DFT results

Formula & Space group & System & Theory & Surface energy γ [J m⁻²] \\
\hline
Ga2PSb & Pmn21 & (100) surface, 6.2 Å film & GGA-PBE & 0.44 \\